compound & space group & case & theory & remark & result \\
\hline
nickel copper tin antimonide Ni$_2$Cu$_4$SnSb$_7$ & Pm, #6 & - & r2SCAN & doubtful: it includes the strain energy of another functional's geometry & E$_{form}$ 0.04 eV per atom \\
iron palladium oxide FePd$_2$O$_6$ & - & substitutional Pt impurity at the Pd site (PtPd) in a sheet, substituted fraction x = 1/8 & MS-B86bl & doubtful: it includes the strain energy of another functional's geometry & ΔE$_{sub}$ 0.03 eV \\
tetragonal CoBa$_2$Si$_2$O$_7$ & - & - & PBEsol+DMFT & - & maximum long-time d-shell magnetic moment in the paramagnetic phase 2.881 μ_B; maximum equal-time d-shell moment 2.902 μ_B \\
Cd$_3$SSe$_2$ & Cc, #9 & (010) slab, film 6.4 angstroms in thickness & HSE06 & - & ionization potential 6.19 eV \\